First-principles data

| Compound | Space group | Case | Theory | Remark | Result |
|---|---|---|---|---|---|
| orthorhombic TaMo₂VS₈ | Pmm2, orthorhombic | +1.5% shear deformation between [010] and [100] | r2SCAN+D3(BJ) | - | mean distance to the nearest neighbour 2.389 Å; shortest distance from V to its first shell of neighbours 2.349 Å; longest distance from V to its first shell of neighbours 2.374 Å |
| triclinic AlScZnSe₃Te | P1, triclinic | lattice parameters set to ZnGaAlSe₃Te values | r2SCAN | - | mean distance to the nearest neighbour 2.448 Å; mean distance from the Sc site to its 4 nearest neighbours 2.601 Å |
| trigonal ordered Ba₀.₅Ca₀.₅ZnSi | P-3m1, trigonal | lattice parameters set to BaCaZn₂Ge₂ values | r2SCAN | - | mean distance to the nearest neighbour 2.787 Å; mean distance from the Si site to its 3 nearest neighbours 2.512 Å |
| monoclinic InB₃N₄ | Cm, monoclinic | +1% biaxial strain in (001), no Poisson relaxation | r2SCAN | - | mean distance to the nearest neighbour 1.578 Å; shortest distance from N to its first shell of neighbours 1.473 Å; longest distance from N to its first shell of neighbours 1.618 Å |
| orthorhombic cadmium diphosphide | Pna2₁, orthorhombic | +2.4% biaxial strain in (001), no Poisson relaxation | HSE06 | - | mean distance to the nearest neighbour 2.333 Å; shortest distance from P to its first shell of neighbours 2.187 Å; longest distance from P to its first shell of neighbours 2.225 Å |
| RbLaAu2Br6 | R3 | on the lattice of RbLaIn2Br6 | r2SCAN | - | mean distance to the nearest neighbour 2.755 Å; mean distance from the Au site to its 6 nearest neighbours 3.182 Å |
| Sr2FeO2F2 | I4/mmm | -3.6% uniaxial strain along [110], other dimensions held | r2SCAN | - | mean distance to the nearest neighbour 2.242 Å; shortest distance from F to its first shell of neighbours 2.451 Å; longest distance from F to its first shell of neighbours 2.828 Å |
| monoclinic niobium diarsenide | C2/m, monoclinic | +3% biaxial strain in (100), no Poisson relaxation | r2SCAN | - | mean distance to the nearest neighbour 2.647 Å; shortest distance from As to its first shell of neighbours 2.478 Å; longest distance from As to its first shell of neighbours 3.074 Å |
| monoclinic PtSeTe | C2/m, monoclinic | +1.5% shear deformation between [010] and [001] | r2SCAN+D3(BJ) | - | mean distance to the nearest neighbour 2.574 Å; shortest distance from Pt to its first shell of neighbours 2.522 Å; longest distance from Pt to its first shell of neighbours 2.684 Å |
| monoclinic HgZn₂Se₂Te | Cm, monoclinic | +2.25% shear deformation between [100] and [010] | r2SCAN | - | mean distance to the nearest neighbour 2.535 Å; shortest distance from Se to its first shell of neighbours 2.458 Å; longest distance from Se to its first shell of neighbours 2.626 Å |
| OF2 | I41/amd | - | r2SCAN+D3(BJ) | doubtful: two programs disagree under rVV10 | mean distance to the nearest neighbour 1.402 Å; lattice constant a 7.177 Å; mean distance from the F site to its first shell of neighbours 1.402 Å |
| tetragonal Zr₂LaBaO₆ | P4/mmm, tetragonal | lattice parameters set to BaLaTi₂O₆ values | r2SCAN | - | mean distance to the nearest neighbour 2.135 Å; mean distance from the Zr site to its 6 nearest neighbours 1.986 Å |
| monoclinic Lu₂YF₃Br₆ | C2/m, monoclinic | uniaxial [001] strain of +1%, laterally clamped | r2SCAN+D3(BJ) | - | mean distance to the nearest neighbour 2.441 Å; shortest distance from F to its first shell of neighbours 2.122 Å; longest distance from F to its first shell of neighbours 2.159 Å |
| orthorhombic ordered LaTa₀.₅Nb₁.₅Au₂ | C222, orthorhombic | lattice parameters set to La₂TaNb₃Ir₄ values | r2SCAN | - | mean distance to the nearest neighbour 2.733 Å; mean distance from the Au site to its 5 nearest neighbours 2.613 Å |
| orthorhombic AlAgSTe | I2₁2₁2₁, orthorhombic | lattice parameters set to AgGaSTe values | r2SCAN | - | mean distance to the nearest neighbour 2.453 Å; mean distance from the Al site to its 4 nearest neighbours 2.443 Å |
| dehydroxylated pyrophyllite (Al₂Si₄O₁₁) | P-1, triclinic | uniaxial [010] strain of +1.5%, laterally clamped | r2SCAN+D3(BJ) | - | mean distance to the nearest neighbour 1.632 Å; shortest distance from Si to its first shell of neighbours 1.612 Å; longest distance from Si to its first shell of neighbours 1.635 Å |